Q: What does DFT (r2SCAN) give for Gd1 Pt2 Si2 [P4/nmm, #129]?
A: The root-mean-square displacement of gadolinium along the c axis at 298 K is 0.077 Å, the Gd RMS displacement ⊥ c at 298 K is 0.075 Å, the root-mean-square displacement of platinum along the c axis at 298 K is 0.077 Å, the Pt RMS displacement ⊥ c at 298 K is 0.083 Å, the root-mean-square displacement of silicon along the c axis at 298 K is 0.075 Å and the Si RMS displacement ⊥ c at 298 K is 0.081 Å.

Task: estimate the r2SCAN + spin-orbit coupling result for Ag2 In2 Se3 Te1 [C2, #5] (remark: The undoped crystal's own electrons and holes change the coefficient by 10 μV/K or more up to 10¹⁸ per cm³ at 600 K and up to 10¹⁹ at 900 K, and the second set's often at heavier doping and lower temperature too. Those values, of which some even have their sign reversed, hang on the gap, and on giving electrons and holes the same relaxation time. r2SCAN usually makes a gap too narrow. HSE06 gives these bands a gap of 0.85 eV).
Answer: intrinsic σ/τ at 300 K 0.00066 ×10¹⁸ per Ω m s, intrinsic σ/τ at 600 K 0.077 ×10¹⁸ per Ω m s and intrinsic σ/τ at 900 K 0.48 ×10¹⁸ per Ω m s

Q: What does r2SCAN+rVV10 give for Cs1 Pr1 Te3 Zn1 [Cmcm, #63] (at 300 K)?
A: The κ$_{L}$,a is 1.5 W/m-K, the κ$_{L}$ along b is 0.39 W/m-K and the LTC along the c-axis is 0.84 W/m-K.

Q: What does DFT (r2SCAN) give for Mg1 S2 Zn1 [Cm, #8] (remark: signs depend on the cell's orientation)?
A: The piezoelectric stress constant (e$_{31}$) is -0.23 C/m2, the piezoelectric stress constant (e$_{32}$) is 0.10 C/m2, the piezoelectric stress constant (e$_{33}$) is 0.15 C/m2 and the piezoelectric stress constant (e$_{35}$) is -0.05 C/m2.